According to PBEsol, a (100)-oriented surface of Co3Pt intermetallic (I4/mmm, #139) (slab thickness = 3.6 Å) has a magnetization M of 1.53 Bohr magnetons per atom. According to r²SCAN, Ni-site Pd in Ca4NiO6 (calcium nickel oxide) (R-3c, #167) (1 in every 4 substituted) (remark: doubtful) has a substitution energy E_sub of 1.09 eV. According to r2SCAN+rVV10, Ba3MoO6 (barium molybdenum oxide) (R-3, #148) (remark: doubtful: it includes the strain energy of another functional's geometry) has a formation energy of -2.85 eV/atom. According to PBEsol, V2Ni3 intermetallic (Cmcm, #63) has a B_0 of 218 GPa.